Calculated properties

[r2SCAN meta-GGA] Mg2PdAu (P4/mmm, tetragonal): resistivity times mean free path along worst axis = 10.1 ×10⁻¹⁶ Ω m²
[r2SCAN meta-GGA] Ho3WB7 (Cmcm): resistivity times mean free path along worst axis = 87.1 ×10⁻¹⁶ Ω m²
[r2SCAN meta-GGA] Pd8Ga2P (C2/m): resistivity times mean free path along worst axis = 30.0 ×10⁻¹⁶ Ω m²
[r2SCAN meta-GGA] Ca2Rh2Ge (C2/c): resistivity times mean free path along worst axis = 44.9 ×10⁻¹⁶ Ω m²
[r2SCAN meta-GGA] Ca4MgNb3N8 (R-3m, rhombohedral): resistivity times mean free path along worst axis = 30.6 ×10⁻¹⁶ Ω m²
[r2SCAN meta-GGA] MoNiRh (Imm2, orthorhombic): resistivity times mean free path along worst axis = 15.7 ×10⁻¹⁶ Ω m²
[r2SCAN meta-GGA] LuAu3 (Pmmn): resistivity times mean free path along worst axis = 18.2 ×10⁻¹⁶ Ω m²
[r2SCAN meta-GGA] NaMnHfS4 (Cm, monoclinic): resistivity times mean free path along worst axis = 565 ×10⁻¹⁶ Ω m², spin polarisation of current = 100 %
[r2SCAN meta-GGA] NiRh6Pt (P4/mmm, tetragonal): resistivity times mean free path along worst axis = 6.26 ×10⁻¹⁶ Ω m², spin polarisation of current = -32 %
[r2SCAN meta-GGA] Ti2Mn2Ir2ZnAl (P-4m2): resistivity times mean free path along worst axis = 47.8 ×10⁻¹⁶ Ω m²
[r2SCAN meta-GGA] CoNi2Zn8 (Immm, orthorhombic): resistivity times mean free path along worst axis = 38.4 ×10⁻¹⁶ Ω m²
[r2SCAN+U] EuNp(PO4)2 (P-1): resistivity times mean free path along worst axis = 230 ×10⁻¹⁶ Ω m², spin polarisation of current = 100 %
[r2SCAN meta-GGA] Sc3PtIn3Ge2 (P-62m, hexagonal): resistivity times mean free path along worst axis = 24.8 ×10⁻¹⁶ Ω m²
[r2SCAN meta-GGA] SrPdAl11 (C2/m, monoclinic): resistivity times mean free path along worst axis = 17.7 ×10⁻¹⁶ Ω m²
[r2SCAN meta-GGA] La4ZnGa2 (R-3m, rhombohedral): resistivity times mean free path along worst axis = 23.6 ×10⁻¹⁶ Ω m²
[r2SCAN+rVV10] Y5Co2Te2 (Cmcm): resistivity times mean free path along worst axis = 53.1 ×10⁻¹⁶ Ω m², spin polarisation of current = -9 %